DFT results

r2SCAN run on tetragonal Li2YBa in P4/mmm finished: cell parameter a = 4.016 Å, cell parameter along the c axis = 8.248 Å, mass per unit volume = 2.997 g/cm^3, mean nearest-neighbor separation = 3.416 Å, avg. distance from Li to its 5 NNs = 3.329 Å